Crystal  Symmetry  Case  Theory  Remark  Result
GeSi2  Cm, monoclinic  neutral Si vacancy (site 2 of 8), supercell size: 36 atoms  HSE06  doubtful  net magnetic moment of the simulation cell (spin only) 0.000 Bohr magnetons
IrPtGe2 (iridium platinum germanide)  Pmn21, orthorhombic  -  PBEsol  -  V/N 16 A^3/atom
ordered Ba0.25Sr0.75Pb  Cm, monoclinic  -  PBE  -  formation energy -0.6 eV/atom
hafnium diboride  Cmmm, orthorhombic  -  RPBE  -  N(E) within ~0.4 eV of EF 0.094 states/eV per atom